Calculated properties

Crystal	Symmetry	Case	Method	Remark	Result	observed
tetragonal CaBe<sub>2</sub>Ge<sub>2</sub>	P4/nmm	neutral Be-on-Ge antisite (4-fold site), 30-atom cell	DFT (PBE)	-	mean outward displacement of first-shell atoms from the defect site -0.060 Å; maximum change in position of a host atom 0.182 Å	-
tetragonal MgNi<sub>2</sub>O<sub>4</sub>	I4<sub>1</sub>/a	-	r2SCAN meta-GGA	-	net spin moment 0.3 Bohr magnetons per atom	-
Mo3Se2STe3	-	sheet	HSE06@PBE	-	calculated E<sub>g</sub> 1.8 eV	-
D022 VNi<sub>3</sub>	-	-	DFT (PBEsol)	-	formation energy per atom -0.3 eV per atom	-
trigonal TaZrCN	P3m1	-	r2SCAN meta-GGA	-	electronic DOS in a window of about ±0.4 eV centered on the Fermi energy 0.570 states/eV per atom	-
TiSn<sub>3</sub>S<sub>7</sub>Se	-	Sb replacing Sn (next to 5 S and 1 Se) in a sheet, 16.7% Sb	DFT (PBE)	-	work function 5.8 eV	-
monoclinic La<sub>4</sub>N<sub>3</sub>H<sub>3</sub>	P2/m	-	DFT (PBE)	doubtful: it includes the strain energy of another functional's geometry	formation energy per atom -1.2 eV per atom	-
monoclinic Y<sub>2</sub>Al<sub>3</sub>As<sub>2</sub>	C2/m	-	DFT (PBEsol)	-	unit-cell edge length a 10.35 Å; b 3.809 Å; c 7.015 Å; D<sub>calc</sub> 4.910 g cm⁻³; mean distance to the closest neighbouring atom 2.731 Å; lattice parameter β (conventional cell) 92.46 deg	-
NiAs-type platinum monobismuthide	-	Sn replacing Bi, 6.25% Sn	DFT (PBEsol)	-	unit-cell edge length a 4.347 Å; c 5.485 Å; mean distance between the dopant and its 6 nearest neighbours 2.776 Å; relative variation of the volume per atom -0.767 %	-
tetragonal zirconium dioxide	-	-	TPSS	-	calculated E<sub>g</sub> 4.2 eV	band gap 5.8 eV (tetragonal)
monoclinic In<sub>3</sub>GaPAs<sub>3</sub>	Pm	neutral As vacancy (site 2 of 3), 32-atom cell	DFT (PBE)	-	mean outward displacement of first-shell atoms from the defect site -0.035 Å; maximum change in position of a host atom 0.663 Å	-
Ga4AlP5	Imm2	(100) surface, 7.8 Å film	r²SCAN+D3(BJ)	-	ionisation energy 5.7 eV	-